Within r2SCAN with spin–orbit coupling, p-type transport in AgCuIn₂Sn₂S₈ (Imm2, #44) (remark: The undoped crystal's own electrons and holes change the coefficient by 10 μV/K or more up to 10¹⁸ per cm³ at 600 K and up to 10¹⁹ at 900 K, and the second set's often at heavier doping and lower temperature too. Those values, of which some even have their sign reversed, hang on the gap, and on giving electrons and holes the same relaxation time. r2SCAN usually makes a gap too narrow. HSE06 gives these bands a gap of 1.38 eV) is found to have a S at carrier concentration 1e+18 cm⁻³ and T = 600 K of 709 μV K⁻¹, a S at carrier concentration 1e+19 cm⁻³ and T = 600 K of 584 μV K⁻¹, a S at carrier concentration 1e+20 cm⁻³ and T = 600 K of 386 μV K⁻¹ and a S at carrier concentration 1e+21 cm⁻³ and T = 600 K of 187 μV K⁻¹. Within HSE06 with spin–orbit coupling, p-type transport in ordered GeTe₀.₂Se₀.₈ (C2/m, #12) is found to have a S at carrier concentration 1e+18 cm⁻³ and T = 600 K of 300 μV K⁻¹, a S at carrier concentration 1e+19 cm⁻³ and T = 600 K of 187 μV K⁻¹ and a S at carrier concentration 1e+20 cm⁻³ and T = 600 K of 102 μV K⁻¹. Within HSE06 with spin–orbit coupling, p-type transport in InAlSnF₆ (Cm, #8) is found to have a S at carrier concentration 1e+18 cm⁻³ and T = 600 K of 811 μV K⁻¹, a S at carrier concentration 1e+19 cm⁻³ and T = 600 K of 613 μV K⁻¹, a S at carrier concentration 1e+20 cm⁻³ and T = 600 K of 414 μV K⁻¹ and a S at carrier concentration 1e+21 cm⁻³ and T = 600 K of 214 μV K⁻¹. Within HSE06, electrons in Dy2O3 (Ia-3) is found to have a S at carrier concentration 1e+18 cm⁻³ and T = 600 K of -488 μV K⁻¹, a S at carrier concentration 1e+19 cm⁻³ and T = 600 K of -293 μV K⁻¹ and a S at carrier concentration 1e+20 cm⁻³ and T = 600 K of -121 μV K⁻¹. Electrons in the conduction band of Rb₂NaRhF₆ (Fm3̄m, #225) was studied in HSE06 with spin–orbit coupling, where its S at carrier concentration 1e+18 cm⁻³ and T = 600 K equals -757 μV K⁻¹, its S at carrier concentration 1e+19 cm⁻³ and T = 600 K equals -558 μV K⁻¹, its S at carrier concentration 1e+20 cm⁻³ and T = 600 K equals -361 μV K⁻¹ and its S at carrier concentration 1e+21 cm⁻³ and T = 600 K equals -169 μV K⁻¹. Within r2SCAN with spin–orbit coupling, electrons in ScInS2 (R-3m) (remark: The undoped crystal's own electrons and holes change the coefficient by 10 μV/K or more up to 10¹⁸ per cm³ at 600 K and up to 10¹⁹ at 900 K, and the second set's often at heavier doping and lower temperature too. Those values, of which some even have their sign reversed, hang on the gap, and on giving electrons and holes the same relaxation time. r2SCAN usually makes a gap too narrow. HSE06 gives these bands a gap of 0.82 eV) is found to have a S at carrier concentration 1e+18 cm⁻³ and T = 600 K of -570 μV K⁻¹, a S at carrier concentration 1e+19 cm⁻³ and T = 600 K of -473 μV K⁻¹, a S at carrier concentration 1e+20 cm⁻³ and T = 600 K of -280 μV K⁻¹ and a S at carrier concentration 1e+21 cm⁻³ and T = 600 K of -116 μV K⁻¹. Electrons in the conduction band of Rb₂NaHoF₆ (I4/m, #87) was studied in HSE06, where its S at carrier concentration 1e+18 cm⁻³ and T = 600 K equals -494 μV K⁻¹, its S at carrier concentration 1e+19 cm⁻³ and T = 600 K equals -299 μV K⁻¹ and its S at carrier concentration 1e+20 cm⁻³ and T = 600 K equals -124 μV K⁻¹. Within r2SCAN with spin–orbit coupling, electrons in ZnPt3O6 (Cmmm) (remark: The undoped crystal's own electrons and holes change the coefficient by 10 μV/K or more up to 10²⁰ per cm³ at 600 K and up to 10²⁰ at 900 K, and the second set's often at heavier doping and lower temperature too. Those values, of which some even have their sign reversed, hang on the gap, and on giving electrons and holes the same relaxation time. r2SCAN usually makes a gap too narrow. HSE06 gives these bands a gap of 1.12 eV) is found to have a S at carrier concentration 1e+18 cm⁻³ and T = 600 K of 290 μV K⁻¹, a S at carrier concentration 1e+19 cm⁻³ and T = 600 K of 8 μV K⁻¹, a S at carrier concentration 1e+20 cm⁻³ and T = 600 K of -378 μV K⁻¹ and a S at carrier concentration 1e+21 cm⁻³ and T = 600 K of -203 μV K⁻¹.